Calculated properties

With DFT (r2SCAN), we obtain for indium vanadate (InVO4) [I4_1/a] a frequency of the highest optical mode at Γ in the computed cell of 832.8 cm^-1.
Calculations on rhombohedral NiF3 [R-3c] with DFT (r2SCAN) (remark: doubtful: the cell's symmetry or starting geometry may have kept it from a lower structure) yield a frequency of the highest optical mode at Γ in the computed cell of 573.8 cm^-1.
Calculations on Ta5Ag [P2/m] with EAM (force field) yield a frequency of the highest optical mode at Γ in the computed cell of 184.2 cm^-1.
Calculations on iron tetrafluoride (FeF4) [Cmmm] (+1.5% uniaxial deformation along [100], cell otherwise fixed) with r2SCAN+rVV10 (remark: not the ground state) yield a frequency of the highest optical mode at Γ in the computed cell of 793.1 cm^-1, a maximum site-projected spin moment of 3.190 μB, an E(ε) − E(0) of 0.223 meV per atom and a σ (uniaxial, tension positive) of 0.278 GPa.
Calculations on CdN6 [C2] with DFT-PBEsol yield a frequency of the highest optical mode at Γ in the computed cell of 2169 cm^-1.
With DFT (r2SCAN), we obtain for RbCs2K2F5 [C2/m] a frequency of the highest optical mode at Γ in the computed cell of 248.6 cm^-1 and a formation energy referenced to the C2/m phases of RbK4F5 and RbCs4F5 of 16.89 meV per atom.
Calculations on GeSeSO8 [Cm] with HSE06+D3 (remark: doubtful: it relaxed to a cell whose proportions differ from the given one's by over 8%) yield a frequency of the highest optical mode at Γ in the computed cell of 1384 cm^-1 and a formation energy referenced to the C2/m phases of GeS2O8 and GeSe2O8 of 2.577 meV per atom.
Calculations on Zn4Sn3GeN8 [P1] with hybrid DFT (HSE06) yield a frequency of the highest optical mode at Γ in the computed cell of 728.9 cm^-1 and a formation energy referenced to the Pna21 phases of ZnGeN2 and ZnSnN2 of 9.576 meV per atom.
Calculations on ordered Ba0.25Sr0.75CaSb [Amm2] with DFT (r2SCAN) yield a frequency of the highest optical mode at Γ in the computed cell of 227.2 cm^-1 and a formation energy referenced to the I4/mmm phases of SrCaSb and BaCaSb of 5.337 meV per atom.
Calculations on Rb2CaClI3 [Immm] with DFT (r2SCAN) yield a frequency of the highest optical mode at Γ in the computed cell of 285.6 cm^-1.
With DFT (r2SCAN), we obtain for KCaBi [P4/nmm] a frequency of the highest optical mode at Γ in the computed cell of 221.2 cm^-1.
With DFT (r2SCAN), we obtain for CaMg3Te4 [P-43m] a frequency of the highest optical mode at Γ in the computed cell of 265.1 cm^-1 and a formation energy referenced to the F-43m phases of MgTe and CaTe of 26.32 meV per atom.